TiAu5 (Cmmm) was studied in PBEsol+SOC, where its net magnetic moment μ equals 0.11 Bohr magnetons per atom.
Within vdW-DF, TiRhP (F-43m) is found to have a hole conductivity effective mass (directional harmonic mean) of 0.594 m0, a Hill shear modulus of 50.59 GPa, a VRH Young's modulus of 135.8 GPa, an elastic stiffness c11 of 187.4 GPa and an elastic stiffness c12 of 122.1 GPa.
tetragonal perovskite lead(II) titanate was studied in DFT (r2SCAN) (remark: without LO-TO splitting), where its highest optical phonon frequency at Γ equals 741 cm-1. In experiments on PbTiO3 (P4mm), the highest zone-centre phonon is 794 cm⁻¹ (tetragonal, single crystal, A1(LO3) mode, Raman).
As4S5 (P21) was studied in optB86b-vdW (remark: doubtful: it includes the strain energy of another functional's geometry), where its formation enthalpy equals -0.16 eV per atom.